{"formula": "amorphous Ga5Ge26As17Se52", "xc": "r²SCAN", "remark": "a learned potential made the glass", "static dielectric constant": 13.845}
{"formula": "amorphous (Al2O3)0.681(GeO2)0.23(B2O3)0.088", "xc": "r²SCAN", "remark": "a learned potential made the glass", "static dielectric constant": 9.275}
{"formula": "amorphous (SnO2)0.57(ZnO)0.218(MgO)0.176(In2O3)0.036", "xc": "r²SCAN", "remark": "a learned potential made the glass", "static dielectric constant": 13.688}
{"formula": "amorphous Zn46Al30In17Hf7 oxide", "xc": "r²SCAN", "remark": "a learned potential made the glass", "static dielectric constant": 13.869}